Computed values

- HfSn₂S₅Se, 2D sheet, biaxial strain ε_∥ = +0.75%: HSE06@PBE (remark: doubtful) ionization energy 6.93 eV
- Sb₂S₃, 2D sheet, uniaxial strain of +2% in the sheet plane, transverse to the shortest primitive vector: DFT (LDA) ionization energy 5.56 eV
- H₂ZnO₂, 2D sheet, biaxial strain ε_∥ = +0.5%: DFT-PBE ionization energy 3.84 eV
- PtTe₂, 2D sheet: DFT-PBEsol ionization energy 4.76 eV
- Sc2Sb2SeS3Te2, sheet: DFT-PBEsol (remark: doubtful) ionization energy 6.10 eV
- Hf₂ZrS₂Se₄, 2D sheet: DFT-PBE ionization energy 5.72 eV
- FePS₄, 2D sheet: DFT (LDA) ionization energy 5.47 eV
- BiSb₃Se₄Te₂, 2D sheet, biaxial strain ε_∥ = +1.6%: DFT-PBE ionization energy 5.67 eV
- TiPt₂S₂Se₄, 2D sheet, uniaxial strain ε_xx = +1%, x ∥ shortest lattice vector: DFT-PBE (remark: doubtful) ionization energy 5.58 eV
- GeSe₂, 2D sheet, biaxial strain ε_∥ = +3.2%: DFT-PBE ionization energy 5.94 eV
- ordered Hf₀.₅Zr₀.₅S₂, 2D sheet: DFT-PBEsol ionization energy 6.37 eV
- WSSe, 2D sheet: HSE06@PBE ionization energy 5.52 eV
- LaScGeI2, sheet: HSE03 (remark: doubtful) ionization energy 4.76 eV
- MoSe2, sheet: DFT (r2SCAN) ionization energy 5.57 eV
- Hf2ZrS6, sheet: WC ionization energy 6.34 eV
- PtSSe, sheet: DFT-PBE (remark: doubtful) ionization energy 5.62 eV
- As₄P₃Br₃, 2D sheet, uniaxial strain ε_xx = +2.4%, x ∥ shortest lattice vector: DFT-PBE (remark: doubtful) ionization energy 5.40 eV
- PbHgSe₂, 2D sheet, biaxial strain ε_∥ = +1.5%: HSE03 (remark: doubtful) ionization energy 6.39 eV
- RuPO3, sheet: DFT (r2SCAN) (remark: doubtful) ionization energy 5.27 eV
- SnO, 2D sheet, biaxial strain ε_∥ = +2.4%: rSCAN ionization energy 5.71 eV
- HfSSe, 2D sheet: DFT-PBE ionization energy 5.83 eV
- SbRhS₄, 2D sheet: rSCAN ionization energy 5.95 eV
- CoCl₂, 2D sheet, biaxial strain ε_∥ = +3.6%: DFT (r2SCAN) ionization energy 7.11 eV
- In₃GaSe₃S, 2D sheet: DFT (LDA) ionization energy 6.04 eV
- Mg2SnBr6, sheet, -1.5% biaxial strain in its plane: DFT (LDA) ionization energy 6.60 eV
- SnSe, 2D sheet, biaxial strain ε_∥ = -2%: WC ionization energy 4.09 eV
- ordered InTe₀.₅Se₀.₅, 2D sheet: DFT (LDA) (remark: doubtful) ionization energy 5.62 eV
- Hf₂Zr₂Se₄Te₃S, 2D sheet, uniaxial strain ε_xx = +2%, x ∥ shortest lattice vector: rSCAN ionization energy 5.36 eV
- AlSe, 2D sheet, uniaxial strain of +1.5% parallel to the shortest primitive vector, no Poisson relaxation: DFT (LDA) ionization energy 5.15 eV
- Mn2AsPS6, sheet, +3% biaxial strain in its plane: DFT (r2SCAN) (remark: doubtful) ionization energy 5.91 eV
- MoSSe, 2D sheet: DFT (LDA) (remark: doubtful) ionization energy 6.23 eV
- Pt₃TeSSe₄, 2D sheet, uniaxial strain of +1.6% parallel to the shortest primitive vector, no Poisson relaxation: DFT-PBE (remark: doubtful) ionization energy 5.82 eV